DFT results

| compound | space group | system | functional | remark | nuclear quadrupole coupling constant (NQCC) of gallium-69 [MHz] | integrated spin magnetization in the atom's Voronoi volume [electrons] |
|---|---|---|---|---|---|---|
| GaN | - | Cd–F defect pair (CdGa–FN), charge 0, spin 1/2, about C1 symmetry, nucleus: Ga with 4 N at 1.93 to 1.96 Å, 3.12 Å from the atom with the most spin | PBEsol on HSE06 geometries | this charge is never the stable one | 2.73 | 0.011 |
| β-Ga₂O₃ | C2/m | Zn–Li defect pair (Zn_Ga–Liᵢ), charge +1, spin 1/2, on the Ga site with 4 O at a mean 1.84 Å, about C1 symmetry, nucleus: Ga with 4 O at 1.82 to 1.89 Å, 3.24 Å from the atom with the most spin | r2SCAN on HSE06 geometries | - | 23.7 | -0.003 |